Simulation summary

Calculations on initially bare amorphous Al2O3, after adsorbing 5.4 HCl per nm² (1.11 nm² cell) with r²SCAN+rVV10 (remark: a rebuilt layer, which a real surface needn't reach; one patch of a glass that a learned potential made) yield an E_CBM − E_vac for the slab's top half of -3.56 eV.
With DD-r²SCAN, we obtain for substitutional technetium on the silicon site in β-trisilicon tetranitride (overall spin moment 2 μB when the defect charge is +1, 1 μB when it is 0) (remark: such values missed their lab check) a Franck–Condon energy E_FC in final charge state +1, from the ground-state geometry of initial charge state 0 of 0.62 eV, a S_HR in charge state +1, from the geometry of charge state 0 of 9.4, an effective phonon frequency ħΩ for charge state +1 in the +1/0 configuration coordinate diagram of 53 meV, a Franck–Condon energy E_FC in final charge state 0, from the ground-state geometry of initial charge state +1 of 0.62 eV, a S_HR in charge state 0, from the geometry of charge state +1 of 9.5 and an effective phonon frequency ħΩ for charge state 0 in the +1/0 configuration coordinate diagram of 53 meV.
With HSE, we obtain for substitutional niobium on the tin site adjacent to substitutional zinc on the tin site in rutile stannic oxide (charge +1, spin 1, about C1 symmetry, nucleus: O with 2 Sn at 2.20 to 2.21 Å and 1 Zn at 2.22 Å, 2.88 Å from the atom with the most spin) an oxygen-17 hyperfine interaction tensor eigenvalue closest to zero of 40.5 MHz, a ¹⁷O principal hyperfine coupling constant (middle by magnitude) of 42.3 MHz, an oxygen-17 hyperfine interaction tensor eigenvalue farthest from zero of -159 MHz and an A_iso^core(¹⁷O) of 58.4 MHz.
Calculations on PtAl2 (space group Fm-3m) (fluorite-type structure, under a constant hydrostatic pressure of 8 GPa, in shear on (001) along [110], other stresses relaxed, stress and strain counted from the hydrostatic state) with GGA-PBEsol (remark: not checked against measurements; in r2SCAN an instability sets in before the peak) yield a theoretical shear strength at the first true-stress peak of 5.96 GPa and an engineering shear strain γ at the ideal shear strength of 21 %.
With HSE, we obtain for substitutional silicon on the boron site adjacent to a boron monovacancy in h-boron nitride (at the measured lattice, charge -1, spin 1/2, about C1 symmetry, nucleus: B with 3 N at 1.40 to 1.47 Å, 1.4 Å from the atom with the most spin) (remark: in a test radical the isotropic part was over 25% off the all-electron value) an isotropic ¹¹B hyperfine coupling constant of -8.73 MHz and a dipolar hyperfine coupling T of ¹¹B (A∥ = a_iso + 2T) of 4.84 MHz.
Calculations on the splitting of adsorbed Si3H8 into adsorbed SiH3SiH2SiH2 and one hydrogen adatom on Si-terminated Mo3Si(110) with silicon predeposited at an areal density of 8.9 atoms/nm² (periodic surface cell of 1.35 square nanometres) with RPBE//rev-vdW-DF2 yield a reverse activation energy relative to the separately adsorbed products of 1.39 eV and an energy of the activated complex relative to the reactant in the gas phase of 1.08 eV.
Calculations on an O atom (bonded to 1 In and 3 Zn; 2.77 Å from the defect) at an O vacancy (charge 0; the missing O was bonded to 1 In and 2 Zn; nearest metals In at 1.2 Å, Zn at 1.8 Å, Zn at 1.8 Å, In at 3.4 Å and Zn at 3.5 Å) in In-Zn-O in the amorphous phase (In:Zn at. ratio 1:1) with r²SCAN (remark: such values missed their lab check; a learned potential made the glass) yield a nuclear quadrupole coupling constant C_Q of ¹⁷O of 1.37 MHz and an asymmetry η_Q of the quadrupole coupling tensor of 0.54.
Calculations on vacancy-mediated migration of scandium in metallic rhodium (space group Fm-3m) (substitutional on the Rh site, paired with V_Rh) with PBEsol on r²SCAN geometries (remark: not checked against measurements) yield a migration barrier in all three dimensions of 1.98 eV, a highest saddle-point energy for solute jumps, relative to the most stable solute–vacancy pair of 0.68 eV and a vacancy–solute binding energy, positive for attraction of 0.16 eV.
With r²SCAN-D4/SMD//B3LYP-D4 with no outer waters, we obtain for the aqueous conversion of [Zr(C7H4O3)(H2O)6]²⁺ (square antiprismatic, singlet, ligand bound by 1 carboxyl O and 1 phenolic O) to [Zr(C7H5O3)(OH)(H2O)4]²⁺ (pentagonal bipyramidal, singlet, ligand bound by 1 carboxyl O and 1 phenolic O, protonated at carboxyl O) (balanced by liquid water; ligand, in any protonation state: salicylate) (remark: not checked against measurements) a Gibbs energy change under standard-state conditions at 25 °C of -5.7 kJ/mol.
Calculations on the gas-phase protolysis Ru(acac)2(CO)2 + H2O2 → Ru(acac)(OOH)(CO)2 + Hacac (Hacac: acetylacetone (enol), acac: acetylacetonate) with ωB97X-D3(BJ) yield a Ru–O interatomic distance for the bond that reacts in the first reactant of 2.05 Å, a BO_Mayer(Ru–O) of the reacting bond in reactant 1 of 0.96, a Hirshfeld partial charge on the Ru atom of the first reactant of 0.45 e, a R_H–O (reacting bond in reactant 2) of 0.97 Å and a Mayer bond order (MBO) of the reactive H–O bond in the second reactant of 0.98.
With r²SCAN-D4/SMD//B3LYP-D4, we obtain for the aqueous cleavage of the Si-O bond of SiH2(GeH3)-OH (a cluster model of SiGe) by HF2⁻ (3 further explicit waters, etchant at 1 mol/L, associative path) (remark: this method missed its lab check) a ΔG_RC relative to isolated reactants (T = 25 °C) of 13.2 kJ/mol, a relative free energy ΔG of the adduct IM1 at 25 °C (separated reactants taken as zero) of 32.5 kJ/mol, a relative Gibbs energy of TS2 (2 H transfers, 25 °C, separated reactants = 0) of 33.0 kJ/mol, a relative Gibbs energy of the adduct INT2 (25 °C, separated reactants as zero) of 16.0 kJ/mol and a Gibbs free energy change from the separated reactants to the product complex at 25 °C of -2.6 kJ/mol.
With DD-PBE0 on HSE06 geometries, we obtain for Sr on Hf's site next to W on Hf's site in monoclinic HfO2 (space group P21/c) (charge -1, spin 1/2, about C1 symmetry, nucleus: Hf with 7 O at 2.03 to 2.24 Å, 3.55 Å from the atom with the most spin) (remark: hardly checked against measurements for such a metal; the isotropic part lacks core polarization) an A_iso(¹⁷⁷Hf) of 6.14 MHz and a ¹⁷⁷Hf dipolar HFC A_dip (A∥ = A_iso + 2A_dip) of 0.40 MHz.
Calculations on the etch step *AlBr + HBr(g) → *AlBr-Br + H (on 1 N), where Br is shared with Al (HBr splitting its H-Br bond; once the site has reacted with 1 HBr) on uncovered AlN (10-10) crystal face (lateral cell size: 0.93 nm²) with rev-vdW-DF2//r²SCAN+rVV10 (remark: not checked against measurements) yield an adsorption energy of the pre-reaction complex (negative if exothermic) of -0.88 eV.
With HSE06 on r²SCAN geometries, we obtain for a Ga atom (bonded to 4 O; 3.56 Å from the defect) at an O vacancy holding one H (charge -1; as H on metal; the missing O was bonded to 3 Ga and 1 Zn; nearest metals Ga at 1.5 Å, Ga at 1.8 Å, Zn at 2.2 Å, Ga at 2.4 Å and Zn at 3.4 Å) in a-InGaZnO (In:Ga:Zn = 1:4:1) (remark: such values missed their lab check; a learned potential made the glass; it may ionize in a larger cell; metals trap two of the electrons, and in HSE06 such forms are almost never as stable as charge +1) a ⁷¹Ga NMR quadrupolar coupling parameter C_Q of -10.5 MHz.
With binary-encounter-Bethe (BEB) theory on G0W0 levels//ωB97X-D3(BJ), we obtain for gaseous TiCl4(NCMe) (name: (acetonitrile)tetrachlorotitanium) (remark: not checked against measurements) a Maxwellian-averaged ionization rate coefficient at an electron temperature of 2 eV of 5e-16 m³/s, a Maxwellian-averaged ionization rate coefficient at an electron temperature of 3 eV of 4.7e-15 m³/s, a Maxwellian-averaged ionization rate coefficient at an electron temperature of 5 eV of 3.2e-14 m³/s and a Maxwellian-averaged ionization rate coefficient at an electron temperature of 10 eV of 1.7e-13 m³/s.
With r²SCAN, we obtain for interstitial-type O defect near the boundary of non-crystalline Al2O3 on non-crystalline InGa3Zn2O8 (host a-InGa3Zn2O8, depth from interface 1: 0.2 Å, bonded neighbors: 1 O at q = +2, 2 Ga and 2 Zn at q = -2, Fermi level: VBM of a-InGa3Zn2O8, reservoir: O2 molecules) (remark: one site in one model; the defect moves or rebonds away from this site; not checked against measurements) a formation energy (q = 0) of 1.01 eV.
With r²SCAN, we obtain for an O atom (neighbours Ga at 1.86 Å (which has 4 O), Ga at 1.88 Å (4 O), Zn at 2.02 Å (4 O), Zn at 2.18 Å (4 O); H at 2.25 Å; 2.25 Å from the defect) at interstitial H (charge -1; as H on metal; nearest metals Zn at 1.7 Å, Ga at 1.9 Å, Zn at 2.1 Å, Ga at 2.4 Å and Zn at 2.9 Å) in amorphous In-Ga-Zn oxide (In:Ga:Zn = 1:3:6) (remark: such values missed their lab check; a learned potential made the glass; usually not the lowest form at this charge) a nuclear quadrupole coupling constant C_Q of ¹⁷O of 3.22 MHz and an asymmetry η_Q of the quadrupole coupling tensor of 0.37.
Calculations on the reaction Al(CH3)3(g) → Al(CH3)2* + CH3* (dissociative adsorption; Al(CH3)2 goes to the N atom and CH3 to the Ga atom) at two top atoms that face each other across a trough (bare Ga and bare N) on bare GaN(10-10) surface (1.32 nm² simulation cell) with ωB97M-V//r²SCAN+rVV10 (remark: not checked against measurements) yield a precursor-state adsorption energy before reaction (negative = bound) of -2.23 eV and a ΔE_rxn from the separated reactants to the product of -2.51 eV.
With rev-vdW-DF2 on r²SCAN+rVV10 geometries, we obtain for the reaction Si-C + H2 → Si-H + H-C of one molecule with one Si-C bond in hydrogenated amorphous silicon carbonitride (a-SiCN:H, 21 at.% H, Si46N32C26H28 cell) (lowest value found among bonds of this type) (remark: the same calculation in r2SCAN+rVV10 missed its lab check on reaction energies; the glass is a bond-switching model; this glass's gap and easiest reactions may be those of defects) an overall reaction energy from the free gas molecule and guest-free glass to the product (negative if downhill) of -1.28 eV.
With r²SCAN, we obtain for Ti segregated to the coincidence interface between Ru(0001) and O-terminated alpha-quartz SiO2(0001) (minimum-energy site, areal solute density 1/0.82 nm⁻², commensurate 13:4 surface cells, θ = 13.9°, ε(SiO2) = -0.9%, -0.9%) (remark: an idealized interface, with no sites tried inside the SiO2) a d_min(Ti-Ru) at the Ti solute of 2.37 Å and a Voronoi atomic volume of segregated Ti of 10.9 Å³.
Calculations on an O vacancy holding one H (charge 0; as H on metal; the missing O was bonded to 2 Ga and 1 Zn; nearest metals Ga at 1.7 Å, Zn at 2.0 Å, Ga at 2.3 Å, Zn at 3.0 Å and Zn at 3.4 Å) in a-InGaZnO4 (low density, 5.24 g/cc) with r²SCAN (remark: not checked against measurements; a learned potential made the glass; it may ionize in a larger cell; this form is never the stable one in HSE06) yield a standard deviation σ of the entire In, Ga and H hyperfine pattern in ESR of 159.1 mT, an RMS field spread σ_B of the whole In, Ga and H EPR hyperfine pattern about its center of gravity (largest single-nucleus contribution excluded) of 41.3 mT and a fractional spin participation ratio in a supercell of approximately 170 atoms of 0.052.
Calculations on the transition state of the gas-phase oxidative addition Rh(Me-amd)(CO)2 + SiH2Cl2 → Rh(Me-amd)(SiH2Cl)Cl(CO)2 (singlet path; Me-amd: N,N'-dimethylacetamidinate) with ωB97X-D3(BJ) yield an absolute value of the imaginary frequency of 126 cm⁻¹ and a sum of Hirshfeld atomic charges Σq over the fragment from reactant 1 of 0.24 e.
With HSE, we obtain for substitutional mercury on the indium site in indium(III) phosphide (energetically preferred configuration in each charge state) an isotropic elastic dipole in charge state -1 with the Fermi level at the VBM (positive for lattice expansion) of -0.3 eV.
Calculations on the reaction TaCp(CO)4* → Ta(cyclo[CCHCHCHCH])(CO)4* + H* on N-terminated ε-TaN(10-11) with harmonic transition-state theory on RPBE//rev-vdW-DF2 (remark: a lower path, on which other bonds change too, may exist) yield a log10(k_1/s⁻¹), forward step, T = 200 °C of 8.8, a log10(k_1/s⁻¹), forward step, T = 300 °C of 9.6, a log10(k_1/s⁻¹), forward step, T = 400 °C of 10.2 and a log10 of the reactive sticking probability at 300 °C of -0.2.
With transition-state theory on r²SCAN+rVV10, we obtain for the etch step (*Si)SiF3 + Cl(g) → *Si• + SiClF3(g) (Cl• breaking the last Si-Si back bond; once the site has reacted with 2 F2) on Si(111) with one F on each top Si atom (in-plane supercell area: 1.15 nm2) (remark: this method missed its lab check on barriers; an adsorbed atom starts beneath the surface; semilocal DFT tends to lower or remove radicals' barriers; without the halogen atom's spin-orbit coupling) a lg(r/s⁻¹) per free surface site at 25 °C, starting from the gas at a pressure of 1 Torr of 4.3, a lg(r/s⁻¹) per free surface site at 250 °C, starting from the gas at a pressure of 1 Torr of 4.4 and a lg(r/s⁻¹) per free surface site at 600 °C, starting from the gas at a pressure of 1 Torr of 4.4.
With TASK on r²SCAN geometries, we obtain for β-Ga2O3 (C2/m) with Se on 5.56% of the O sites (3.2×10²¹ cm⁻³) (periodic array of neutral dopants, site beside 3 Ga (1 of them tetrahedral), at the undoped r2SCAN lattice, no spin-orbit coupling) (remark: not checked against measurements; the valence band edge is ill-defined) a calculated first moment of the second-lowest in-gap impurity band, measured from the VBM of 0.73 eV, a calculated bottom of impurity band 2 in the band gap, counted from lowest, above the valence-band edge of 0.51 eV, a calculated top of the second-lowest impurity band in the band gap, measured from the valence band maximum of 0.94 eV, an electron occupancy of the next-to-lowest impurity band in the gap of 100 %, a share on Se of the second-lowest impurity band in the gap of 36 % and a Se neighbor projection of the second-lowest in-gap impurity band of 10 %.
With RPBE on rescaled r²SCAN geometries, we obtain for decohesion between adjacent (001) planes in niobium monoarsenide (space group I41md) (NbAs-type, cleaved between atomic layers 1.97 Å apart to give Nb- and As-terminated surfaces) (remark: not checked against measurements; the clean faces are a reconstruction, which may need heat to form) a relaxed work of separation W_sep in the 1×1 surface cell (both surfaces combined) of 1.758 J m-2.
With r²SCAN molecular dynamics, we obtain for the recoil ejection of Cl from the surface of initially bare Ge(100), with buckled dimers (p(2×2)), then modified (added Cl: 12.5 per nm²) (kick along the outward normal to the Cl atom, which has 1 Cl-Ge bond to the surface and is outermost, 1.28 nm² cell at 0 K, one trajectory after a recoil of 4.793 eV) a peak restoring force on Cl of 2.20 eV/Å, a Cl rise at F_max of 0.78 Å, a polar ejection angle θ as the Cl clears the surface of 33 °, an E_∥ of Cl as it clears the surface of 0.28 eV, a slab kinetic energy as the Cl atom clears the surface of 0.23 eV and a maximum substrate atom displacement at the moment of Cl escape of 0.62 Å.
With r²SCAN with HSE06 band edges, we obtain for Ni on Hf's site in HfSiO4 (space group I41/amd) (remark: less sure for a partly filled d or f shell; an unsure finite-size correction; the host's gap may be too narrow; this method missed its lab check) a transition level ε(-2/-3) measured from the VBM of 6.46 eV and a transition level ε(-2/-3) measured down from the CBM of 0.78 eV.
Calculations on gaseous Pt(CH3C(O)O)(CH3)2Cp with ωB97X-D3(BJ) yield a dipole moment of 3.53 D.
Calculations on a C atom (bonded to H, 2 C and Ni) of intact adsorbed NiCp2 on clean Mo(110) (adsorbed at an areal density of 0.89/nm²) with RPBE ΔSCF on r²SCAN+rVV10 geometries (remark: its lab check passed, but had no case like this; partly dissociated, with a bond stretched by over 18%; at best metastable, as a reacted form is lower) yield a C 1s BE (vs. E_F, one-point calibration to experiment) of 284.13 eV.
With r²SCAN, we obtain for a Ga atom (bonded to 4 O; 3.99 Å from the defect) at an O vacancy (charge +2; the missing O was bonded to 3 In and 1 Zn; nearest metals Zn at 2.1 Å, In at 2.2 Å, In at 2.4 Å, In at 2.6 Å and In at 3.5 Å) in a-InGaZnO (In:Ga:Zn = 2:1:3) (remark: such values missed their lab check; a learned potential made the glass; includes a lasting rearrangement of the glass) a ⁷¹Ga NMR quadrupolar coupling parameter C_Q of 27.4 MHz and an asymmetry η_Q of the quadrupole coupling tensor of 0.80.